Simulation summary

- Ru(0001), with a full layer of H in fcc hollows, C atom (bonded to H and 2 N; C-N 1.33 to 1.35 Å) of intact adsorbed 1,2,4-triazole, coverage 0.99 per nm²: RPBE ΔSCF on r2SCAN+rVV10 geometries (remark: its lab check passed, but had no case like this) BE(C 1s) relative to the Fermi edge with single-line experimental calibration 285.83 eV
- the gas-phase reaction SnMe3(NMe2) → SnHMe3 + MeN=CH2: transition-state theory on CCSD(T)//PBE0-D3(BJ) (remark: not checked against measurements) base-10 logarithm of the high-pressure limiting rate constant (in s⁻¹) at 200 °C -15.6, base-10 logarithm of the high-pressure limiting rate constant (in s⁻¹) at 300 °C -10.5, base-10 logarithm of the high-pressure limiting rate constant (in s⁻¹) at 400 °C -6.9
- amorphous WO3 with 4.1 OH/nm² (model of the native oxide on W), reaction O-H* + MoO2(acac)2 → O-MoO(OH)(acac)2* (MoO2(acac)2 = bis(acetylacetonato)dioxomolybdenum), surface cell area 1.46 nm², p = 10 Pa: transition-state theory on rev-vdW-DF2//r2SCAN+rVV10 (remark: this method missed its lab check on sticking probabilities; a lower path may exist; one patch of a glass that a learned potential made; the product can fall back, so it assumes a further step that takes 1 s; with estimated vibrations) log10 of the net rate per site in s⁻¹ at 150 °C, for this reaction in the absence of competing ones -11.7, log10 of the net rate per site in s⁻¹ at 250 °C, for this reaction in the absence of competing ones -12.8, log10 of the net rate per site in s⁻¹ at 350 °C, for this reaction in the absence of competing ones -13.6, log10 of the net rate per site in s⁻¹ at 450 °C, for this reaction in the absence of competing ones -14.2
- amorphous In-Zn-O with In:Zn = 1:2, Zn atom (bonded to 4 O; 3.58 Å from the defect) at interstitial H (charge +1; as a hydroxyl; nearest metals Zn at 2.5 Å, Zn at 2.6 Å, In at 2.6 Å, In at 2.6 Å and Zn at 2.8 Å): r²SCAN (remark: such values missed their lab check; a learned potential made the glass) electric quadrupole interaction constant C_Q(⁶⁷Zn) 19.2 MHz, asymmetry parameter η of the electric field gradient tensor 0.38
- nitrogen–manganese neutral-atom pair in isolation, lowest unrestricted SCF solution located: scalar-relativistic r2SCAN ⟨S²⟩ value at R = 0.4 Å 0.00, ⟨S²⟩ value at R = 0.45 Å 0.00, ⟨S²⟩ value at R = 0.5 Å 2.00, ⟨S²⟩ value at R = 0.6 Å 2.00, ⟨S²⟩ value at R = 0.7 Å 2.00, ⟨S²⟩ value at R = 0.8 Å 2.00
- molybdenum (Mo) [Im-3m, cubic], silver replacing molybdenum at the pure edge (1/2)⟨111⟩ dislocation, Burgers vector b = 1/2⟨111⟩, ξ = ⟨112⟩, glide on (110), linear defect density of 1 per 7.7 Å: RPBE on PBEsol geometries (remark: the same calculation in r2SCAN missed its lab check in other metals) binding energy to the dislocation (positive = attractive) 1.01 eV
- gas-phase reaction ScCl3(thf) → ScCl3 + THF, thf: tetrahydrofuran: r2SCAN-D4//PBE0-D3(BJ) (remark: not checked against measurements) bond dissociation enthalpy at 298 K 156.9 kJ mol⁻¹
- an isolated pair of neutral Mg and Cl atoms, lowest electronic state found, head-on collision, by centre-of-mass energy: scalar-relativistic PBE0 (remark: not checked against measurements) turning-point distance for a collision energy of 1000 eV 0.3991 Å, turning-point distance for a collision energy of 3000 eV 0.2416 Å